First-principles data

Compound  Space group  System  Theory  Result
ordered BSe$_{0.5}$S$_{0.5}$  C2/m  -  r2SCAN+D4  E$_f$ -0.34 eV/atom
Ba$_2$Pd$_2$In  Immm  (121) surface  r²SCAN  E$_{vac}$ − E$_F$ 2.65 eV
Th$_2$H(NH$_2$)N$_2$  Cm  -  r2SCAN+rVV10  mean atomic volume 12.9 Å³/atom
ordered Sr$_{0.5}$Ca$_{0.5}$Pd  Fm$\bar{3}$m  -  r²SCAN  theoretical density 6.01 g/cc; energy relative to competing phases 70 meV atom⁻¹; atomization energy per atom 3.59 eV/atom; DOS(E$_F$) 0.34 per eV per atom
H|Si3|F at +1% strain with 18×10¹² holes per cm²  -  -  Ours   (LDA, charged gate)  Stark shift of the band gap -50 meV; gate voltage -1.74 V; capacitance equivalent thickness 1.74 nm
K$_2$SiSe$_3$  C2/m  -  r²SCAN  total magnetic moment per atom 0.00 μB/atom
NaBaH$_3$  Pnma  -  r²SCAN  theoretical density 3.34 g/cc; energy relative to competing phases 23 meV atom⁻¹; atomization energy per atom 2.50 eV/atom
Na$_4$ZnBeO$_4$  I222  -  r²SCAN  mean atomic volume 11.7 Å³/atom